Calculated properties

HSE06 on r2SCAN geometries predicts that an O atom (bonded to 4 In; 3.28 Å from the defect) at an O vacancy holding two H (charge +2; as one H on metal and a hydroxyl; the missing O was bonded to 4 In; nearest metals In at 2.0 Å, In at 2.3 Å, In at 2.4 Å, In at 3.0 Å and In at 3.7 Å) in In$_2$O$_3$ in the amorphous phase (remark: such values missed their lab check; a learned potential made the glass) has a ¹⁷O quadrupolar coupling constant C_Q of 3.72 MHz. CCSD(T)//ωB97X-D3(BJ) gives the gas-phase dissociative electron attachment e⁻ + InH(OtBu) → InH + OtBu⁻ (remark: not checked against measurements) a thermochemical threshold E$_{th}$(0 K) of 0.09 eV. DD-PBE0 on HSE06 geometries gives a hafnium vacancy (V$_{Hf}$) in hafnium zirconate (HfZrO$_4$) in Pc (polar orthorhombic phase, Hf and Zr in alternate (001) planes, charge -3, spin 1/2, about C1 symmetry, nucleus: Zr with 7 O at 2.03 to 2.31 Å, 4.14 Å from the atom with the most spin) (remark: this charge is never the stable one) a ⁹¹Zr quadrupole coupling constant C$_Q$ of 23.8 MHz and a spin density integrated over the atom's Voronoi cell of 0.008 electrons. RPBE//rev-vdW-DF2 gives CCHCC adsorbed on the W (110) facet (remark: the same calculation in rev-vdW-DF2 missed its lab check) an E$_{form}$ using CH$_4$ gas and H$_2$ gas as references of 4.52 eV. r2SCAN with HSE06 band edges gives Hf on Ti's site in rutile TiO2 in P42/mnm (in the growth that favours it most, with chemical potentials relative to the elements of -4 eV for Hf and -2.55 eV for Ti) (remark: not checked against measurements) a formation energy E$_f$ of the defect with charge +2 for a Fermi level at the top of the valence band of 0.69 eV, a formation energy E$_f$ of the defect with charge 0 for a Fermi level at the top of the valence band of 0.44 eV and a formation energy with the Fermi level at midgap of 0.44 eV. ωB97M(2)//PBE0-D3(BJ) predicts that the gas-phase reaction CrCp(CO)2(NO) → CrCp(CO)(NO) + CO (remark: this method missed its lab check; far from the other functionals; a ground state's spin is unsure) has a bond dissociation energy at 298 K (as an enthalpy) of 306.4 kJ/mol. HSE06 on r2SCAN geometries predicts that an In atom (bonded to 5 O; 2.87 Å from the defect) at interstitial H (charge -1; as H on metal; nearest metals Zn at 1.6 Å, Zn at 1.8 Å, In at 2.9 Å, Zn at 3.0 Å and In at 3.3 Å) in a-In–Ga–Zn–O with cation ratio In:Ga:Zn = 1:1:4 (remark: such values missed their lab check, which had only other elements; a learned potential made the glass; usually not the lowest form at this charge) has a ¹¹⁵In NMR quadrupolar coupling parameter C_Q of 282 MHz. HISS gives N on O's site in amorphous In-Ga-Zn oxide (In:Ga:Zn = 2:2:1) (at an O site originally bonded to In at 2.10 Å, In at 2.11 Å, In at 2.16 Å, In at 2.65 Å) (remark: a learned potential made the glass; not checked against measurements, and a related check on crystals missed; a single hole may be bound too weakly; one site in one model) a donor ionization energy (+1/0) of 1.52 eV, a (0/-1) level's depth below the conduction band minimum of 1.59 eV, a (+1/0) level relative to the valence band maximum of 1.82 eV and an acceptor ionization energy (0/-1) of 1.76 eV. rev-vdW-DF2 predicts that a single Al adatom on Cl-terminated Si(111) (one Cl per surface Si atom) (remark: the same calculation in r2SCAN+rVV10 missed its lab check on metal adatoms) has an adsorption energy relative to the free atom (negative = bound) of -1.700 eV. PBE0-D3(BJ)/SMD//B3LYP-D4 gives the aqueous cleavage of the In-O bond of In(OH)2(H2O)-OZn(OH)(H2O)2 (a cluster model of an oxide of In, Ga, Zn or Sn, such as IGZO or ITO) by HCl (microsolvated by 3 additional H2O, c(preassociated etchant) = 1 mol/L, entering ligand first adds to the metal center) (remark: this method missed its lab check; includes the metal's uptake of water; the metal may hold too few waters; forms with a further bridge, which can be much lower, were left out) a ΔG(separated reactants → product complex) at 25 °C of -62.8 kJ/mol. harmonic transition-state theory on r2SCAN+rVV10//rev-vdW-DF2 predicts that the reaction MoCl5* + SiCl3* → MoCl4* + SiCl4* on Si-terminated Mo3Si(110) (remark: the same calculation in rev-vdW-DF2 missed its lab check on barriers) has a common logarithm of the rate constant of the forward reaction in s⁻¹ per site, at 200 °C and unit coverages of 4.0, a common logarithm of the rate constant of the forward reaction in s⁻¹ per site, at 300 °C and unit coverages of 5.4 and a common logarithm of the rate constant of the forward reaction in s⁻¹ per site, at 400 °C and unit coverages of 6.5. RPBE at r2SCAN's lattice predicts that an oxygen–tin defect pair (O$_{i}$–Sn$_{Si}$) in alpha-quartz silicon(IV) oxide (C1-symmetric defect with net charge +2) has an O–O bond length at the defect of 1.247 Å. r2SCAN on r2SCAN+rVV10 geometries predicts that a surface Si atom (bonded to 2 Co and Si, and to F and C of the adsorbate; 0.3 Å above the adsorbate-free surface's top heavy atom) beside reacted CF (split into C (on Si) and F (on Si)) on bare CoSi2(111), ending in a Si-Co-Si trilayer (coverage 0.91 per nm²) (remark: other products may be lower) has an atoms-in-molecules (AIM) charge on Si in the ground state of 1.71 e and a Bader charge on core-ionised Si, counting the hole's positive charge of 0.95 e. scalar-relativistic MP2 gives the Si–Pb pair (neutral atoms, isolated) (lowest electronic state found, classical scattering, repulsive part of the potential, vs. center-of-mass energy) (remark: not checked against measurements; less sure, as one determinant describes the pair poorly) a transport cross section at 1000 eV of 1.40 Å². RPBE//rev-vdW-DF2 gives the reaction Al(CH3CH(CH2)CH3)3(g) + Ir(CH2CHCH2)3(g) → IrAl(s) + 7 CH3CCH(g) + 7 H2(g) (remark: this method missed its lab check, putting depositions too far uphill) a reaction energy (electronic) of 11.53 eV, a ΔG$_{rxn}$ (200 °C, each gas at 1 bar) of 1.06 eV, a ΔG$_{rxn}$ (300 °C, each gas at 1 bar) of -0.73 eV and a ΔG$_{rxn}$ (400 °C, each gas at 1 bar) of -2.52 eV. r2SCAN gives an In atom (bonded to 5 O; to 6 O without the defect; 2.35 Å from the defect) at an O vacancy holding one H (charge +1; as H on metal; the missing O was bonded to 3 In and 1 Ga; nearest metals Ga at 1.8 Å, In at 2.2 Å, In at 2.3 Å, In at 2.3 Å and In at 3.4 Å) in amorphous In-Ga-Zn oxide (In:Ga:Zn = 5:1:3) (remark: such values missed their lab check, which had only other elements; a learned potential made the glass) a ¹¹⁵In NMR quadrupolar coupling parameter C_Q of 147 MHz and an electric field gradient asymmetry parameter of 0.56. rev-vdW-DF2//r2SCAN+rVV10 gives the reaction Ru(dmbd)(CO)3 → Ru(dmbd)(CO)2* + CO* (Ru(dmbd)(CO)3 = tricarbonyl(2,3-dimethylbutadiene)ruthenium) at a full inhibitor layer of ethanol (bound by EtOH → C2H5O* + ½ H2; 5.7 per nm²), less one molecule per cell, on clean Ru(0001) surface (A = 1.57 nm² per cell) (remark: not checked against measurements; the inhibitors move aside, over an unknown barrier) a ΔE$_{rxn}$ (separated reactants → adsorbed products) of -1.55 eV. r2SCAN+rVV10 gives ZrO$_2$ in the polar orthorhombic phase (space group Pca2_1, No. 29) with uncompensated V_O on 1.56% of O sites ((111) film, ε$_{biaxial}$ = +2%, Zr$_{32}$O$_{63}$ per cell, monodomain, long axis ∥ x_1, P (vs. fluorite) along +x_3) (remark: not checked against measurements) a piezoelectric tensor component e$_{33}$ of -1.80 C/m², a piezoelectric tensor component e$_{31}$ of -2.39 C/m², a piezoelectric tensor component e$_{32}$ of -2.11 C/m², a piezoelectric tensor component e$_{15}$ of -0.37 C/m² and a piezoelectric tensor component e$_{24}$ of 0.75 C/m². r2SCAN gives H interstitial at the (111) coherent twin boundary in boron monoarsenide (BAs) in F-43m (rotational twin, charge state +1) a Bader charge of H at the lowest-energy site in the fault of -0.48 e, a distance between hydrogen and its closest atom at the energetically most favorable site in the fault of 1.272 Å, a QTAIM charge of H at a site remote from the fault of -0.49 e and a H nearest-neighbour distance far from the fault plane of 1.267 Å. r2SCAN+rVV10 predicts that (Ga, Cl) co-doped anatase TiO$_2$ (2 Ga_Ti + 2 Cl_O in 8 f.u.) (lowest-energy config. found, stress σ = 0, s.g. P21) (remark: not checked against measurements; the anatase cell is probably only metastable) has an effective coordination number of Ga of 3.3, a largest deviation of Ga from its ideal lattice site of 0.70 Å, a largest deviation of O from its ideal lattice site of 0.72 Å and a largest deviation of Cl from its ideal lattice site of 0.68 Å. PBEsol gives titanium-site lithium (Li$_{Ti}$) in C54 titanium disilicide in Fddd (remark: not checked against measurements) a lowest principal value of the force dipole tensor (positive when it dilates the crystal) of -2.2 eV, an intermediate principal elastic dipole component (sign convention: positive = expansive) of 0.7 eV and a P$_1$ (elastic dipole principal values ordered P$_1$ ≥ P$_2$ ≥ P$_3$, positive for dilatation of the crystal) of 3.8 eV. LAK on r2SCAN geometries predicts that the O atom (of those within 4 Å) whose 1s level changes most at an O vacancy holding one H (charge -1; with two electrons trapped on metals) in InGaZnO$_4$ in the amorphous phase (remark: such values missed their lab check; a learned potential made the glass; some sites may ionize in a larger cell; some sites aren't minima in HSE06; some sites include a lasting rearrangement of the glass; most sites are probably less stable than at charge +1) has a ¹⁷O NMR quadrupolar coupling magnitude abs(C_Q), averaged over the 8 sites with 2 O–In and 1 O–Ga bonds each of 4.07 MHz, a size of the quadrupole coupling C_Q of ¹⁷O (mean over the 5 sites where it's bonded to 2 In, 1 Ga and 1 Zn) of 2.74 MHz, a size of the quadrupole coupling C_Q of ¹⁷O (mean over the 3 sites where it's bonded to 1 In, 1 Ga and 1 Zn) of 4.36 MHz and a ¹⁷O NMR quadrupolar coupling magnitude abs(C_Q), averaged over the 5 sites with 1 O–In and 3 O–Zn bonds each of 2.89 MHz. HSE06 gives Sc on Mg's site in rutile MgF2 in P42/mnm (with the pure elements as reservoirs) (remark: a hybrid suits this metal reservoir poorly; not checked against measurements) a formation energy with the Fermi level at midgap of -2.02 eV, a preferred defect charge q with the electron chemical potential at mid-gap of 1 e, a formation energy E$_f$ of the defect with charge +1 for a Fermi level at the top of the valence band of -6.76 eV and a formation energy E$_f$ of the defect with charge 0 for a Fermi level at the top of the valence band of 0.96 eV. B2GP-PLYP-D3(BJ)//ωB97X-D3(BJ) gives the dissociation of gaseous Nb(NH$_2$)$_2$ into Nb(NH$_2$) and NH$_2$ (remark: not checked against measurements) a bond dissociation energy at 0 K of 4.07 eV. rev-vdW-DF2 predicts that AlH$_2$(N(CH$_3$)$_2$)(a) → AlH(N(CH$_3$)$_2$)(a) + H(a) on RuAl (100) with Al termination has a r(Al···H) of the scissile bond in the transition structure of 3.67 Å, a magnitude of the TS imaginary frequency with the slab atoms held fixed of 207 cm^-1, a net Bader charge of the adsorbate at the transition state of -1.61 e and a change in forward activation energy on including zero-point energy of -0.07 eV. transition-state theory on ωB97M(2)//PBE0-D3(BJ) gives the gas-phase reaction SiMeCl3 + NH3 → SiMeCl2(NH2) + HCl (remark: not checked against measurements; the barrier from the reactants' complex may be much higher) a log10 of the rate per molecule in s⁻¹ at a co-reactant partial pressure of 100 Pa and 200 °C of -4.2, a log10 of the rate per molecule in s⁻¹ at a co-reactant partial pressure of 100 Pa and 300 °C of -3.0 and a log10 of the rate per molecule in s⁻¹ at a co-reactant partial pressure of 100 Pa and 400 °C of -2.2. r2SCAN+rVV10 predicts that phosphorus-site tin (Sn$_{P}$) in zinc-blende indium monophosphide has a Bader charge of the Sn atom in charge state -1 of -0.35 e. r2SCAN+rVV10 predicts that ZrO$_2$:Ti (Pca2₁, Ti on 12.5% of cation sites) ((111) film, biaxial strain ε = +2%, one quasi-random cation arrangement in a Zr$_{28}$Ti$_4$O$_{64}$ cell) (remark: the polar phase is strongly distorted) has a volume/cation of 34.20 Å³, an average polar anion displacement relative to the fluorite structure of 0.195 Å and an average in-plane normal stress, (σ$_1$ + σ$_2$)/2, tension positive of 3.5 GPa. LAK ΔSCF on r2SCAN geometries predicts that an O atom (of a hydroxyl; neighbours Ga at 1.89 Å (which has 4 O), Ga at 1.99 Å (5 O); H at 0.985 Å; 0.98 Å from the defect) at interstitial H (charge +1; as a hydroxyl; nearest metals Ga at 2.4 Å, Ga at 2.5 Å, Ga at 2.8 Å, Ga at 3.3 Å and Ga at 3.3 Å) in Ga$_2$O$_3$ in the amorphous phase (remark: a learned potential made the glass; includes a lasting rearrangement of the glass; without the cell's charged background, about 0.2 eV higher per unit of positive charge) has an oxygen 1s core-level binding energy minus its mean value in the film without defects of 1.35 eV. r2SCAN+rVV10 predicts that S adatom (on Se face) on free-standing Janus 2H-MoSSe monolayer (remark: not checked against measurements) has a charge-neutral formation energy, α-S reference of 1.33 eV. r2SCAN+rVV10 gives the reaction O-[C3H9Si]* + Ru(EtCp)2 → O-Ru(EtCp)* + [C3H9Si]EtCp (Ru(EtCp)2 = bis(ethylcyclopentadienyl)ruthenium) at a full inhibitor layer of (dimethylamino)trimethylsilane (bound by SiMe3(NMe2) + H* → SiC3H9* + C2H7N; 2.5 per nm²), less one molecule per cell, on a-HfO$_2$ with a surface OH coverage of 6.7 per nm² (A = 1.19 nm² per cell) (remark: an unconfirmed saddle; one patch of a glass that a learned potential made) a q$_{Bader}$ of the reacting O atom at the transition state of -1.21 e, a q$_{Bader}$ of the reacting Si atom at the transition state of 2.61 e, a q$_{Bader}$ of the reacting Ru atom at the transition state of 0.85 e and a q$_{Bader}$ of the reacting C atom at the transition state of -0.44 e. r2SCAN+rVV10 gives Mo adatom on a free-standing 1T-HfSe$_2$ monolayer containing a single top-layer Se vacancy (adsorption site on approach from below) (remark: this method missed its lab check) a height relative to the layer mid-plane (negative below) of -1.75 Å.